* V_N defect in the interface region of Al2O3 on GaN(0001), 0.9 Å into the GaN from interface 2, the N face, (000-1), of GaN against Al2O3, at a site bonded to 1 Al + 3 Ga: HSE (remark: one site in one model; one charge is only metastable; this method missed its lab check) vertical trap level above E_V of GaN, charge state -1 → 0 3.18 eV, E(q = 0, geometry of q = -1) − E(q = 0, relaxed geometry) 0.68 eV, mass-weighted distortion ΔQ (0/-1) 2.9 amu^½ Å
* near-interface V_N, Si3N4 on the polar faces of GaN, 5.5 Å into the amorphous Si3N4 from interface 1, the Ga face, (0001), of GaN against Si3N4, at a site bonded to 3 Si: HSE (remark: one site in one model; a metastable level; the defect moves or rebonds away from this site; this method missed its lab check; includes rebonding) vertical trap level above E_V of GaN, charge state 0 → +1 0.57 eV, E(q = +1, geometry of q = 0) − E(q = +1, relaxed geometry) 2.52 eV, mass-weighted distortion ΔQ (+1/0) 7.0 amu^½ Å
* V_N near the interface of coherently strained Al0.25Ga0.75N on GaN(0001), 6.1 Å into the Al0.25Ga0.75N from interface 1, the Ga face, (0001), of GaN against Al0.25Ga0.75N, at a site bonded to 1 Al + 3 Ga: HSE (remark: one site in one model; a metastable level; this method missed its lab check) vertical trap level above E_V of GaN, charge state +3 → +2 1.56 eV, E(q = +2, geometry of q = +3) − E(q = +2, relaxed geometry) 1.02 eV, mass-weighted distortion ΔQ (+3/+2) 3.9 amu^½ Å
* an O vacancy near the interface of SiO2 on the polar faces of GaN, 4.8 Å into the amorphous SiO2 from interface 2, the N face, (000-1), of GaN against SiO2, at a site bonded to 2 Si: HSE (remark: one site in one model; a metastable level; a nearby site is lower; a lower state of another sort isn't counted; this method missed its lab check; includes rebonding) vertical trap level above E_V of GaN, charge state +1 → +2 -0.11 eV, E(q = +2, geometry of q = +1) − E(q = +2, relaxed geometry) 1.56 eV, mass-weighted distortion ΔQ (+2/+1) 13.3 amu^½ Å
* •N≡Ga3 center near the interface of Al2SiO5 on GaN(0001), 1.2 Å into the GaN from interface 2, the N face, (000-1), of GaN against Al2SiO5: HSE (remark: one site in one model; this method failed its lab check on Si and SiC) vertical trap level above E_V of GaN, charge state 0 → -1 2.47 eV, E(q = -1, geometry of q = 0) − E(q = -1, relaxed geometry) 0.82 eV, vertical trap level above E_V of GaN, charge state -1 → 0 0.88 eV, E(q = 0, geometry of q = -1) − E(q = 0, relaxed geometry) 0.77 eV, mass-weighted distortion ΔQ (0/-1) 2.2 amu^½ Å